Computed values

| Compound | Space group | Functional | Elastic shear modulus [GPa] | Young's modulus [GPa] | measured |
|---|---|---|---|---|---|
| SrAs$_2$O$_6$ | P-31m, no. 162 | r²SCAN+rVV10 | 67 | 172 | - |
| NaMnMoO4F | C2/c | r²SCAN+U | 32 | 81 | - |
| Li$_2$CuVO$_4$ | Imma, no. 74 | r²SCAN+U | 51 | 134 | - |
| η-carbide Nb$_3$Cr$_3$C | - | DFT (r2SCAN) | 133 | 340 | - |
| Mg$_4$Hf$_2$TaV$_2$N$_9$ | C2/m, no. 12 | DFT (r2SCAN) | 168 | 397 | - |
| Na$_3$SrCrW$_2$ReO$_{12}$ | P2/c, no. 13 | r²SCAN+U | 108 | 264 | - |
| orthorhombic OsB2 | Pmmn | DFT (r2SCAN) | 180.1 | 456 | Young's modulus = 410 GPa |
| Cu4FeAl3O8 | P2/m | r²SCAN+U | 73 | 193 | - |
| MgB10H8 | C2/c | DFT (r2SCAN) | 11 | 28 | - |
| RhVO4 | Pnc2 | DFT (r2SCAN) | 89 | 234 | - |
| monoclinic TlGaSe2 | C2/c | DFT (r2SCAN) | 10 | 26 | - |
| Nb$_4$V$_{12}$BeB$_9$ | P4/mcc, no. 124 | DFT (r2SCAN) | 167 | 405 | - |
| gahnite (zinc aluminate) | - | DFT (r2SCAN) | 110 | 282 | shear modulus = 95.1 GPa (gahnite, Voigt-Reuss-Hill average, Brillouin scattering), Young's modulus = 242 GPa (spinel, ceramic, fully dense) |
| TcNiSi$_2$ | P2$_1$, no. 4 | DFT (r2SCAN) | 90 | 237 | - |
| AuTe2Cl | Cmcm | r²SCAN+rVV10 | 20 | 51 | - |
| CoTi3Se6S2 | C2/m | r²SCAN+rVV10 | 20 | 51 | - |
| AlPSe4 | I-4 | DFT (r2SCAN) | 15 | 37 | - |
| PbZrF$_8$ | I-4m2, no. 119 | DFT (r2SCAN) | 36 | 94 | - |
| Fe$_2$RhPdAl$_4$ | R-3m, no. 166 | r²SCAN+rVV10 | 107 | 256 | - |
| ZrGeO$_4$ (zirconium germanate) | I4$_1$/a, no. 88 | DFT (r2SCAN) | 98 | 256 | - |
| SrCaCrTiO$_6$ | C2/c, no. 15 | r²SCAN+U | 107 | 270 | - |
| La2Fe3Ga9 | Cmcm | DFT (r2SCAN) | 46 | 117 | - |
| Li$_3$GaP$_2$ | Cmce, no. 64 | DFT (r2SCAN) | 43 | 100 | - |
| NiCoAlO$_4$ | I-42d, no. 122 | DFT (r2SCAN) | 104 | 272 | - |
| ScRuSi | P-62m | DFT (r2SCAN) | 108 | 267 | - |
| Mn$_2$Ir | Cmmm, no. 65 | DFT (r2SCAN) | 110 | 271 | - |
| NbRh4Si2 | P42/mnm | DFT (r2SCAN) | 61 | 169 | - |
| AgMo$_2$O$_2$(PO$_4$)(P$_2$O$_7$) | P2$_1$/c, no. 14 | r²SCAN+U | 34 | 86 | - |
| Mn$_2$GeAs | P-6m2, no. 187 | DFT (r2SCAN) | 51 | 123 | - |
| Ca$_4$IrAlSi$_2$ | I4/mcm, no. 140 | DFT (r2SCAN) | 29 | 75 | - |
| MoGe$_2$P$_6$ | P-1, no. 2 | r²SCAN+rVV10 | 87 | 212 | - |
| TiTaOs8 | Pm | DFT (r2SCAN) | 171 | 441 | - |